Task: estimate the DFT (PBEsol) result for InAlO₃ (space group Pm3̄m, No. 221).
Answer: volume 9.9 Å³ per atom

Q: What does HSE06 hybrid DFT give for TaRuNiCu (space group Pmmm, No. 47) (biaxially strained by -2.4% in the (001) plane, cell otherwise fixed)?
A: The lowest optical phonon at the zone centre (negative if imaginary) is 137.6 cm⁻¹.

Task: estimate the DFT-LDA result for Ca₃SnTe₄ (space group Pm3̄m, No. 221) (remark: doubtful: the cell and its end members may not have kept one structure).
Answer: energy of mixing from SnTe and CaTe in the Fm-3m structure 21.57 meV/atom

Q: What does HISS+SOC give for TaNbSi₃C₅ (space group P3m1, No. 156) (6 GPa)?
A: The computed band gap is 0.00 eV.

Q: What does DFT-LDA give for ZnCu₃O₄ (space group Pmm2, No. 25)?
A: The net magnetic moment is 0.00 μB per atom.

Task: estimate the r2SCAN meta-GGA result for Cs2Na2SeTe (space group P4mm).
Answer: lowest optical phonon at the zone centre (negative if imaginary) 43.99 cm⁻¹, mean electronic relative permittivity 3.858, long-wavelength refractive index (mean over directions) 1.964 and birefringence (extraordinary less ordinary index) -0.017

Task: estimate the DFT (PBEsol) result for Sr₂AlNbO₆ (space group Fm3̄m, No. 225) (under biaxial strain of +1% in the (110) plane) (remark: doubtful: two programs disagree under PBEsol).
Answer: lowest optical phonon at the zone centre (negative if imaginary) -53.11 cm⁻¹

Task: estimate the DFT-LDA result for TaNb₅S₆ (space group P3̄1m, No. 162) (under biaxial strain of +1% in the (0001) plane).
Answer: density of states within about 0.4 eV of the Fermi level 0.596 states/eV per atom, energy relative to the unstrained cell 2.816 meV/atom and mean in-plane stress, positive in tension 3.132 GPa

Task: estimate the DFT-LDA result for NaBaZr2O6 (space group P4/mmm).
Answer: volume 14.1 Å³ per atom

Task: estimate the LDA+SOC result for ScTiFe₄ (space group F4̄3m, No. 216) (remark: doubtful).
Answer: net magnetic moment 0.92 μB per atom

Q: What does evGW@r²SCAN give for Cs₂NaAlF₆ (space group Fm3̄m, No. 225)?
A: The computed smallest direct gap is 12.20 eV.

Q: What does PBEsol+DMFT give for W2Ti (space group Cmcm)?
A: The computed band gap is 0.00 eV.